Calculated properties

LuRhSn (P-62m, hexagonal) was studied in PET-OMat-S (machine-learned potential), where its atomic volume equals 20.4 Å3/atom.
CuFe2Rh3 (P-3m1, trigonal) was studied in PBEsol, where its atomic volume equals 12.8 Å3/atom.
Within HSE06+D3, Se2Te (R-3m, rhombohedral) is found to have an atomic volume of 27.6 Å3/atom.
Al8Cu3PtTi4 (I4/mmm, tetragonal) was studied in PBEsol, where its atomic volume equals 14.5 Å3/atom.